DFT results

the aqueous cleavage of the Si-O bond of Si(OH)3-OAl(OH)3⁻ (a cluster model of a silicate of Al) by H3PO4, 3 further explicit waters, etchant at 1 mol/L, associative path by r2SCAN-D4/SMD//B3LYP-D4 (remark: this method missed its lab check; includes the metal's uptake of water; the metal may hold too few waters; forms with a further bridge, which can be much lower, were left out) => ΔG of the reactant complex vs. separated reactants (25 °C) -32.6 kJ/mol, ΔG of TS1 for Si-O bond formation at 25 °C with respect to the separate reactants 43.0 kJ/mol, ΔG for forming the first intermediate, an adduct, from the separate reactants at 25 °C 28.5 kJ/mol, ΔG(separated reactants → TS2) at 25 °C (H transfer) 33.2 kJ/mol, G(INT2, adduct) − G(separated reactants) at 25 °C 30.4 kJ/mol, ΔG‡ for Si-O bond cleavage via TS3 measured from the separated reactants at 25 °C 46.0 kJ/mol
the aqueous cleavage of the Si-O bond of Si(CH3)2(CH2OC(O)(C(CH3)(=CH2)))-OCH2CH3 by OH⁻, 3 further explicit waters, etchant at 1 mol/L, associative path by ωB97M-V/SMD//B3LYP-D4 (remark: this method missed its lab check) => ΔG of the reactant complex vs. separated reactants (25 °C) 29.3 kJ/mol, free energy of TS1 (Si–O formation with H transfer) relative to the isolated reactants at 25 °C 53.8 kJ/mol, ΔG(INT) vs. separated reactants (adduct, 25 °C) 42.8 kJ/mol, ΔG(isolated reactants → transition state 2) for cleavage of the Si–O bond at 25 °C 55.5 kJ/mol, Gibbs energy ΔG of the post-reactive complex relative to the reactants at infinite separation (25 °C) -2.7 kJ/mol